- CoFe2 (P4/mmm, tetragonal): DFT (r2SCAN) shear modulus 102 GPa, Young's modulus 260 GPa
- BaVSe4 (P1): DFT (r2SCAN) magnetic moment 0.00 μB/atom